DFT results

Calculations on the CoSi2(001)/Pca2_1-Hf0.5Zr0.5O2(001)/CoSi2(001) junction in short circuit with Si termination of both electrodes (8 cation planes thick, ordered alloy, fluorite-type CoSi2 strained to fit the film, abrupt single-domain model, polarization counted from cubic fluorite, with 1/2 H added for each outermost cation at its top interface, polarized toward the top interface) with r2SCAN+rVV10 (remark: not checked against measurements; the electrode is strained by up to 5.1%) yield a polarisation along the film normal at mid-thickness as a proportion of its bulk value of 92 %. With r2SCAN+rVV10, we obtain for the Ru/o-ZrO2/Ru stack in short circuit ((111)-oriented Pca2_1 film, (0001)-oriented metal) (6 cation planes thick, hcp Ru strained to fit the film, abrupt single-domain model, polarization counted from cubic fluorite, with 1 O removed for each outermost cation at its top interface, polarized away from the top interface) (remark: not checked against measurements) a polarisation along the film normal at mid-thickness as a proportion of its bulk value of 120 %. With r2SCAN+rVV10, we obtain for a wurtzite-phase Ga0.67Sc0.33N (0001) layer between two grounded Ti-terminated TiC (111) contacts (8-cation-layer film, minority cations ordered in zigzag chains, rocksalt TiC electrodes strained to the film lattice, monodomain) (remark: not checked against measurements; the electrode is strained by up to 6.3%; an interface reacted) a polarisation along the film normal at mid-thickness as a proportion of its bulk value of 99 %.